Simulation summary

## Nb3MoCo2Cu2 (P4mm)
r2SCAN results
mean atomic volume: 14.3 Å3/atom

## YMoO3 (Pnma)
PET-OMat-S (machine-learned potential) results
remark: not the ground state
mean atomic volume: 12.8 Å3/atom

## Ca4GeS5 (I4)
PET-OMat-S (machine-learned potential) results
mean atomic volume: 23.1 Å3/atom

## Cs2TeI4 (I4/mmm)
PBEsol results
mean atomic volume: 50.5 Å3/atom

## Co2ZnGe (P4/mmm)
PBEsol results
mean atomic volume: 11.4 Å3/atom

## MgBi2 (C2/m)
LDA results
mean atomic volume: 27.8 Å3/atom

## MgBe2Se3 (Cc)
PET-MAD-S 1.6 (machine-learned potential) results
mean atomic volume: 19.9 Å3/atom

## Zr5TiGa2C2 (Amm2)
r²SCAN+D3(BJ)-ATM results
mean atomic volume: 17.1 Å3/atom

## TiAgCuAl (F-43m)
PBEsol results
mean atomic volume: 14.7 Å3/atom

## Fe2Co2Al (R-3m)
PBEsol results
mean atomic volume: 11.1 Å3/atom

## MnFe3Co (Cm)
MEAM (force field) results
mean atomic volume: 11.6 Å3/atom

## MgHf4Zn (P4/mmm)
r²SCAN+rVV10 results
mean atomic volume: 20.8 Å3/atom